DFT results

TiTaN2 (I41/amd), F trapped at a vacancy of Ta by RPBE on rescaled r2SCAN geometries (remark: not checked against measurements; the real crystal is probably full of vacancies, unlike this ideal one; the lone vacancy reconstructs, with one Ti atom moved from its own site to a site of Ta) → common logarithm of the vacancy content per matrix atom that puts half of the F in F–vacancy complexes at 100 °C -20.2, common logarithm of the vacancy content per matrix atom that puts half of the F in F–vacancy complexes at 400 °C -11.1, common logarithm of the vacancy content per matrix atom that puts half of the F in F–vacancy complexes at 800 °C -6.9